Simulation summary

formula, space group, case, method, result, observed
Fe1 La1 O3, #221, -, GGA-PBEsol, density 7.303 g/cm³; mean distance to the nearest neighbour 2.061 Å; lattice constant a 3.808 Å; mean distance from the La site to its 3 nearest neighbours 2.692 Å, "Fe1 La1 O3 (perovskite, Pnma): density 6.631 g/cm³ (from unit-cell volume)"
tetragonal Ruddlesden-Popper Sr3Hf2O7, #139, under 1.5 GPa, r²SCAN, volume 14.5 Å³ per atom, -
Zr2VRu3Si3, Amm2, +1.2% biaxial strain in the (001) plane, GGA-PBE, net moment 0.12 μB per atom, -
Co1 F6 Fe1 Na2, #12, -, GGA-PBE, shear modulus (Hill average) 22.02 GPa; Young's modulus (Hill average) 58.52 GPa; largest spin moment on one atom 3.483 μB; Poisson's ratio (Hill average) 0.329; longitudinal speed of sound in a polycrystal 4.785 km/s; transverse speed of sound in a polycrystal 2.418 km/s, -